First-principles data

At the HSE06 level, B incorporated on the Ga sublattice (site 2 of 3) in In2Ga5Sb7 (#119) (1 out of 10) (remark: doubtful: it includes the strain energy of another functional's geometry) shows an energy of substitution of 2.08 eV. At the optB88-vdW level, W incorporated on the Ta sublattice in Zr3Ta2C5 (#12) (1 out of 6) (remark: doubtful: it includes the strain energy of another functional's geometry) shows an energy of substitution of 1.67 eV. According to PBEsol, Hg substituting for Al (site 1 of 2) in Al4Zr2C5 (C2/m) (1 in 12) (remark: doubtful: it relaxed to a cell whose proportions differ from the given one's by over 8%) has an energy of substitution of 5.15 eV. According to HSE06, Ge incorporated on the As sublattice (site 1 of 3) in Ga4AlAs5 (#119) (1 out of 15) (remark: doubtful: it includes the strain energy of another functional's geometry) has an energy of substitution of 2.05 eV. According to PBEsol, Nb incorporated on the Ti sublattice in TiVRu (#107) (1 out of 9) has an energy of substitution of 0.57 eV. According to SOGGA, I incorporated on the Te sublattice (site 2 of 3) in monoclinic TaTe2 (#12) (1 out of 18) (remark: doubtful: it includes the strain energy of another functional's geometry) has an energy of substitution of -0.09 eV. At the HSE06 level, Li incorporated on the Ge sublattice in Zr3GeO8 (#121) (1 out of 4) shows an energy of substitution of 7.96 eV. At the SevenNet-l3i5+D3(BJ) (machine-learned potential) level, Pt substituting for Al in AlSb (F-43m) (1 in 27) shows an energy of substitution of 0.01 eV.